First-principles data

monoclinic CdHgS2 (space group Cm, no. 8), +1% axial strain in the [100] direction
functional: GLLB-SC
m_h* (harmonic average over directions): 0.257 m_e

Ba2SnTiO6 (space group P4/mmm), -0.5% biaxial strain in the (110) plane
functional: PBEsol
remark: doubtful
m_h* (harmonic average over directions): 1.137 m_e

tetragonal BaTiO3 (space group P4mm)
functional: AM05
remark: doubtful
m_h* (harmonic average over directions): 1.206 m_e

trigonal InGa3N4 (space group P3m1, no. 156), -3% axial strain in the [0001] direction
functional: PBE+D3(BJ)
m_h* (harmonic average over directions): 0.454 m_e

tetragonal LiPO2 (space group P4mm, no. 99)
functional: PBE
m_h* (harmonic average over directions): 0.895 m_e

cubic K2TlScBr6 (space group Fm-3m, no. 225), at 8 GPa
functional: PBEsol
m_h* (harmonic average over directions): 0.377 m_e

rhombohedral Sc3InAlN5 (space group R3m, no. 160)
functional: LDA
m_h* (harmonic average over directions): 0.595 m_e

tetragonal Ca2InTaO6 (space group P4/mmm, no. 123)
functional: vdW-DF-cx
m_h* (harmonic average over directions): 0.633 m_e

thortveitite-type In2Ge2O7 (space group C2/m, no. 12), +2.4% axial strain in the [001] direction
functional: PBE+D3
m_h* (harmonic average over directions): 1.397 m_e

monoclinic Bi4Se3Te3 (space group Pm, no. 6)
functional: PBE+D3(BJ)
remark: doubtful
m_h* (harmonic average over directions): 0.365 m_e

triclinic AgHZnP2O7 (space group P-1, no. 2)
functional: PBE+D3
remark: doubtful
m_h* (harmonic average over directions): 6.769 m_e

rhombohedral Cd3ZnSeTe3 (space group R3m, no. 160), at 0.5 GPa
functional: r2SCAN
m_h* (harmonic average over directions): 0.241 m_e

monoclinic Sc2AlN3 (space group C2/m, no. 12)
functional: PBEsol
m_h* (harmonic average over directions): 0.439 m_e

WMo3S8 (space group Pmm2), +3% biaxial strain in the (010) plane, other dimensions held
functional: GFN1-xTB (tight binding)
remark: doubtful: it relaxed to a cell whose proportions differ from the given one's by over 8%
m_h* (harmonic average over directions): 0.901 m_e
energy difference ΔE with respect to the unstrained lattice: 19.10 meV/atom
mean in-plane normal stress in the tension-positive convention: 5.481 GPa

rhombohedral AgNO3 (space group R3m, no. 160), at the lattice parameters of KNO3
functional: PBE
remark: doubtful
m_h* (harmonic average over directions): 3.010 m_e

W2MoS3Se3, 2D sheet, +3% equibiaxial in-plane strain
functional: PBE
m_h* (harmonic average over directions): 1.722 m_e
energy difference ΔE with respect to the unstrained lattice: 24.00 meV/atom
average in-plane stress σ_2D (+ tensile, − compressive): 4.096 N/m

monoclinic YInSi2O7 (space group C2, no. 5)
functional: rSCAN
m_h* (harmonic average over directions): 2.480 m_e

cubic Tl2TeCl6 (space group Fm-3m, no. 225), +1% axial strain in the [001] direction
functional: PBEsol
m_h* (harmonic average over directions): 4.696 m_e

orthorhombic Ta2O5 (space group Cmmm, no. 65), +1.5% equibiaxial strain in (001)
functional: PBE
m_h* (harmonic average over directions): 2.303 m_e
energy difference ΔE with respect to the unstrained lattice: 10.06 meV/atom
mean in-plane normal stress in the tension-positive convention: 7.667 GPa

cubic NaSbF6 (space group Fm-3m, no. 225), +0.8% axial strain in the [110] direction
functional: PBE
remark: doubtful
m_h* (harmonic average over directions): 5.315 m_e

monoclinic Zn2Cd3Sn3O8 (space group C2, no. 5)
functional: r2SCAN
m_h* (harmonic average over directions): 0.878 m_e

monoclinic TaVMoO8 (space group Cm, no. 8)
functional: PBEsol
m_h* (harmonic average over directions): 2.239 m_e

rhombohedral LaBiAl2O6 (space group R32, no. 155), -0.75% equibiaxial strain in (0001)
functional: PBE
m_h* (harmonic average over directions): 1.950 m_e
energy difference ΔE with respect to the unstrained lattice: 1.821 meV/atom
mean in-plane normal stress in the tension-positive convention: -3.184 GPa

α-Si3N4 (space group P31c), +1.6% uniaxial strain along [0001]
functional: PBEsol
m_h* (harmonic average over directions): 1.477 m_e
energy difference ΔE with respect to the unstrained lattice: 3.095 meV/atom
axial stress under uniaxial loading (tensile positive): 5.984 GPa